First-principles data

Q: What does derived from G₀W₀@HSE06 give for ordered Hg0.5Zn0.5F2 (P2/c)?
A: The G0W0 correction to the HSE06 band gap is 1.75 eV.

Task: estimate the derived from G₀W₀@HSE06 result for InGa3As4 (P-43m).
Answer: G0W0 correction to the HSE06 band gap 0.22 eV

Q: What does derived from G₀W₀@HSE06 give for ordered Rb0.5Na0.5S (P-62m)?
A: The G0W0 correction to the HSE06 band gap is 1.62 eV.

Q: What does derived from G₀W₀@HSE06 give for Na11BiSn4O16 (P2) (start: HSE06)?
A: The G0W0 correction to the HSE06 band gap is 1.39 eV.